With r2SCAN meta-GGA, we obtain for V3Mn5Si16 (space group Fmmm, orthorhombic) a compression modulus of 197 GPa.
Calculations on BaNiC2 (space group I-4m2, tetragonal) with DFT (PBEsol) yield a compression modulus of 64 GPa.
Calculations on Ra4RuO6 (space group I4/mmm, tetragonal) with r2SCAN meta-GGA yield a compression modulus of 84 GPa.
Calculations on YNbN2 (space group Pnma, orthorhombic) with r2SCAN meta-GGA yield a compression modulus of 223 GPa.